Simulation summary

W2Si3C5 [R3m], +1% uniaxial strain along [0001] | PET-OMAD-S (machine-learned potential) | energy relative to the unstrained cell: 1.440 meV/atom | uniaxial stress, positive in tension: 4.077 GPa
orthorhombic Ni2Pt [Immm], -3% [100] uniaxial strain | MEAM (force field) | energy relative to the unstrained cell: 9.583 meV/atom | uniaxial stress, positive in tension: -8.786 GPa
GaAl3P3As [R3m], -1.2% uniaxial strain along [0001] | MACE-MPA-0 (machine-learned potential) | energy relative to the unstrained cell: 1.356 meV/atom | uniaxial stress, positive in tension: -1.700 GPa
rutile SnO2 [P42/mnm], -1% uniaxial strain along [100] | MACE-MPA-0 (machine-learned potential) | energy relative to the unstrained cell: 0.481 meV/atom | uniaxial stress, positive in tension: -1.215 GPa
zinc-blende GaAs [F-43m], +1.5% biaxial strain in the (001) plane | PBE | energy relative to the unstrained cell: 3.462 meV/atom | mean in-plane stress, positive in tension: 1.412 GPa
8H-ZnS, uniaxial [0001] strain of +1.5%, laterally clamped | Stillinger-Weber (force field) | energy relative to the unstrained cell: 1.440 meV/atom | uniaxial stress, positive in tension: 1.504 GPa
rhombohedral Zn7S2Se5 [R3m], +2.25% [0001] uniaxial strain | SevenNet-l3i5 (machine-learned potential) | energy relative to the unstrained cell: 3.101 meV/atom | uniaxial stress, positive in tension: 1.980 GPa
Mo2Zr Laves phase, +0.8% [110] uniaxial strain | PET-OMAD-S (machine-learned potential) | energy relative to the unstrained cell: 0.374 meV/atom | uniaxial stress, positive in tension: 0.851 GPa
tetragonal Al4Cu11Ag [P-4m2], +1.5% (001) biaxial strain | EAM (force field) (remark: doubtful: it relaxed to a cell whose proportions differ from the given one's by over 8%) | energy relative to the unstrained cell: 0.730 meV/atom | mean in-plane stress, positive in tension: 0.580 GPa
Cu2NiSn [Pm], +1% uniaxial strain along [100] | MACE-MPA-0 (machine-learned potential) | energy relative to the unstrained cell: 0.471 meV/atom | uniaxial stress, positive in tension: 1.080 GPa
trigonal In2CS [P3m1], +2% (0001) biaxial strain | r2SCAN+D3(BJ) | energy relative to the unstrained cell: 9.081 meV/atom | mean in-plane stress, positive in tension: 3.421 GPa
cubic TiBaO3, (001) biaxial strain, ε∥ = +2%, ε⊥ = 0 | PBE | energy relative to the unstrained cell: 11.11 meV/atom | mean in-plane stress, positive in tension: 6.753 GPa
trigonal NiFeMn [P3m1], [0001]–[1-100] shear strain: +1.8% | PET-OMAD-S (machine-learned potential) | energy relative to the unstrained cell: 1.218 meV/atom | shear stress: 2.131 GPa
alpha-quartz SiO2, -2.4% [0001] uniaxial strain | non-SCC DFTB (tight binding) | energy relative to the unstrained cell: 1.570 meV/atom | uniaxial stress, positive in tension: -1.720 GPa
orthorhombic Pt2GeSi [Pmn2_1], (001) biaxial strain, ε∥ = +3%, ε⊥ = 0 | PET-MAD-S 1.6 (machine-learned potential) | energy relative to the unstrained cell: 27.09 meV/atom | mean in-plane stress, positive in tension: 8.480 GPa
hcp Cu, (11-20) biaxial strain, ε∥ = +2.4%, ε⊥ = 0 | PET-OMat-S (machine-learned potential) | energy relative to the unstrained cell: 12.65 meV/atom | mean in-plane stress, positive in tension: 6.729 GPa
trigonal PdK2C2 [P-3m1], -1.2% [0001] uniaxial strain | vdW-DF-cx | energy relative to the unstrained cell: 2.952 meV/atom | uniaxial stress, positive in tension: -3.377 GPa
In3GaN3As [Pm], -3.6% uniaxial strain along [100], other dimensions held | PET-MAD-S 1.6 (machine-learned potential) | energy relative to the unstrained cell: 15.99 meV/atom | uniaxial stress, positive in tension: -8.566 GPa
fluorite-type Al2Pt [Fm-3m], (001) biaxial strain, ε∥ = +2%, ε⊥ = 0 | MACE-MPA-0 (machine-learned potential) | energy relative to the unstrained cell: 10.34 meV/atom | mean in-plane stress, positive in tension: 4.553 GPa
Cd6S3SeTe2 [P3m1], +1% biaxial strain in the (11-20) plane | PET-OMat-S (machine-learned potential) | energy relative to the unstrained cell: 1.196 meV/atom | mean in-plane stress, positive in tension: 0.660 GPa
monoclinic GeSiN2O [Cm], -2.4% (100) biaxial strain | PBE | energy relative to the unstrained cell: 13.03 meV/atom | mean in-plane stress, positive in tension: -6.365 GPa
cubic RuO4 [P-43n], (111) biaxial strain, ε∥ = +2.4%, ε⊥ = 0 | rev-vdW-DF2 | energy relative to the unstrained cell: 0.305 meV/atom | mean in-plane stress, positive in tension: 0.557 GPa
Hf3Sn3N8 [R-3m], +2% biaxial strain in the (11-20) plane, other dimensions held | PET-MAD-S 1.6 (machine-learned potential) | energy relative to the unstrained cell: 15.15 meV/atom | mean in-plane stress, positive in tension: 8.872 GPa
rhombohedral AlGaAsSb [R3m], -0.8% (0001) biaxial strain | PET-OMat-S (machine-learned potential) | energy relative to the unstrained cell: 1.282 meV/atom | mean in-plane stress, positive in tension: -0.942 GPa
SnSi7 [Amm2], -1% biaxial strain in the (001) plane | LAK | energy relative to the unstrained cell: 2.417 meV/atom | mean in-plane stress, positive in tension: -1.704 GPa
GeSe, atomically thin sheet, uniaxial strain of +6% parallel to the shortest primitive vector, no Poisson relaxation | LDA | energy relative to the unstrained cell: 24.52 meV/atom | uniaxial stress, positive in tension: 3.151 N/m
monoclinic NbAlO4, -2.4% [100] uniaxial strain | revPBE | energy relative to the unstrained cell: 4.493 meV/atom | uniaxial stress, positive in tension: -5.027 GPa
trigonal Zn5MgO6 [P31m], (10-10) biaxial strain, ε∥ = +2%, ε⊥ = 0 | LDA | energy relative to the unstrained cell: 9.599 meV/atom | mean in-plane stress, positive in tension: 6.547 GPa
monoclinic Cu2Co3 [C2/m], +1.6% (100) biaxial strain | MACE-MPA-0 (machine-learned potential) | energy relative to the unstrained cell: 3.787 meV/atom | mean in-plane stress, positive in tension: 3.193 GPa
orthorhombic SiGe7 [Pmm2], +2% (100) biaxial strain | Tersoff (force field) | energy relative to the unstrained cell: 9.560 meV/atom | mean in-plane stress, positive in tension: 3.319 GPa
wurtzite InN [P63mc], +3% uniaxial strain along [0001], other dimensions held | PBE | energy relative to the unstrained cell: 8.833 meV/atom | uniaxial stress, positive in tension: 6.042 GPa
Mg2SSe [P3m1], +2% uniaxial strain along [0001], other dimensions held | SevenNet-l3i5+D3(BJ) (machine-learned potential) | energy relative to the unstrained cell: 2.407 meV/atom | uniaxial stress, positive in tension: 1.610 GPa